Calculated properties

Sr2Pd4SnBi3 (#115) / r²SCAN+rVV10 / 4d orbital population per Pd atom (occupied states) 9.4 / barycentre of the filled part of the Pd 4d band referenced to the Fermi energy -3.11 eV / 5s orbital population per Sn atom (occupied states) 1.6 / barycentre of the filled part of the Sn 5s band referenced to the Fermi energy -7.33 eV / 5p orbital population per Sn atom (occupied states) 2.9 / barycentre of the filled part of the Sn 5p band referenced to the Fermi energy -2.80 eV
Hf3PdSb7 (#62) / r²SCAN / 5d orbital population per Hf atom (occupied states) 3.2 / barycentre of the filled part of the Hf 5d band referenced to the Fermi energy -2.64 eV / 4d orbital population per Pd atom (occupied states) 9.3 / barycentre of the filled part of the Pd 4d band referenced to the Fermi energy -3.86 eV / 5s orbital population per Sb atom (occupied states) 1.6 / barycentre of the filled part of the Sb 5s band referenced to the Fermi energy -9.59 eV
Yb(O2)F2 (#12) / r²SCAN+rVV10 / 2p orbital population per F atom (occupied states) 5.6 / occupied F 2p band center relative to the valence band maximum -4.90 eV
Sc7Pt2Se2 (#44) / r²SCAN / 3d orbital population per Sc atom (occupied states) 1.9 / barycentre of the filled part of the Sc 3d band referenced to the Fermi energy -1.98 eV / 5d orbital population per Pt atom (occupied states) 8.9 / barycentre of the filled part of the Pt 5d band referenced to the Fermi energy -4.00 eV / 4p orbital population per Se atom (occupied states) 4.8 / barycentre of the filled part of the Se 4p band referenced to the Fermi energy -4.92 eV